LiNbO3-type ZnSnO3 (space group R3c), +3% biaxial strain in the (11-20) plane, other dimensions held by GGA-PBEsol (remark: without LO-TO splitting) -> maximum zone-center phonon frequency (no LO-TO splitting) 610 cm⁻¹
Na2LiSbSe4 (space group I-4) by GGA-PBEsol (remark: doubtful: it relaxed to a cell whose proportions differ from the given one's by over 8%; without LO-TO splitting) -> maximum zone-center phonon frequency (no LO-TO splitting) 380 cm⁻¹
Ti2AlN MAX phase, +1% biaxial strain in the (0001) plane by GGA-PBEsol (remark: without LO-TO splitting) -> maximum zone-center phonon frequency (no LO-TO splitting) 604 cm⁻¹
ordered Ba0.5Ca0.5Ga2O4 (space group Imm2) by r²SCAN (remark: without LO-TO splitting) -> maximum zone-center phonon frequency (no LO-TO splitting) 781 cm⁻¹
Sr6AsN (space group C2/m), -1% uniaxial strain along [100] by r²SCAN (remark: without LO-TO splitting) -> maximum zone-center phonon frequency (no LO-TO splitting) 273 cm⁻¹
MgB2GeN4 (space group I-42m), at 8 GPa by r²SCAN (remark: without LO-TO splitting) -> maximum zone-center phonon frequency (no LO-TO splitting) 965 cm⁻¹
GaTaO4 (space group Cmmm) by r²SCAN (remark: without LO-TO splitting) -> maximum zone-center phonon frequency (no LO-TO splitting) 839 cm⁻¹
MoIrZn (space group P4mm) by HSE (remark: without LO-TO splitting) -> maximum zone-center phonon frequency (no LO-TO splitting) 269 cm⁻¹
Cu2CdGeSeSTe2 (space group Cm) by MACE-MPA-0 (machine-learned potential) (remark: without LO-TO splitting) -> maximum zone-center phonon frequency (no LO-TO splitting) 273 cm⁻¹
AlB3N4 (space group P-4m2), +1.5% uniaxial strain along [110] by GGA-PBEsol (remark: without LO-TO splitting) -> maximum zone-center phonon frequency (no LO-TO splitting) 1152 cm⁻¹
Ag2CdSiSe3Te (space group Cm), +3% biaxial strain in the (100) plane, other dimensions held by GGA-PBEsol (remark: without LO-TO splitting) -> maximum zone-center phonon frequency (no LO-TO splitting) 364 cm⁻¹
Y2Ru2Zn (space group Immm), +2.4% shear strain between [010] and [100] by PET-MAD-S 1.6 (machine-learned potential) (remark: without LO-TO splitting) -> maximum zone-center phonon frequency (no LO-TO splitting) 210 cm⁻¹
ordered AlSCl0.5Br0.5 (space group Cm), -1.2% biaxial strain in the (010) plane by HSE06+D3 (remark: without LO-TO splitting) -> maximum zone-center phonon frequency (no LO-TO splitting) 570 cm⁻¹
WPt2 (space group Immm), at 12 GPa by EAM (force field) (remark: without LO-TO splitting) -> maximum zone-center phonon frequency (no LO-TO splitting) 152 cm⁻¹
In4Al3As2Sb5 (space group R3m) by GGA-PBEsol (remark: without LO-TO splitting) -> maximum zone-center phonon frequency (no LO-TO splitting) 343 cm⁻¹
CaFeO3 (space group Pm-3m), on the lattice of BaFeO3 by rVV10+U (remark: without LO-TO splitting) -> maximum zone-center phonon frequency (no LO-TO splitting) 434 cm⁻¹